Q: What does LDA give for K2RbIrH6 (No. 225)?
A: The cell volume per atom is 14 Å^3/atom.

Task: estimate the LDA result for Sc3Zr (No. 221).
Answer: cell volume per atom 22 Å^3/atom

Task: estimate the SevenNet-0 (machine-learned potential) result for Zr4TiHfN6 (No. 156).
Answer: cell volume per atom 12 Å^3/atom

Task: estimate the r2SCAN result for CoPdNi4 (F-43m).
Answer: cell volume per atom 12 Å^3/atom

Q: What does HSE12s give for Cd2Hg3S3Se2 (No. 44) ((001) biaxial strain, ε = -1.2%)?
A: The cell volume per atom is 27 Å^3/atom.

Task: estimate the SevenNet-l3i5 (machine-learned potential) result for SrPtSiGe2 (No. 42).
Answer: cell volume per atom 20 Å^3/atom

Task: estimate the PBEsol result for Ta3Nb3Ir2 (No. 25).
Answer: cell volume per atom 17 Å^3/atom

Q: What does PBEsol give for Mg2SeTe (No. 160)?
A: The cell volume per atom is 30 Å^3/atom.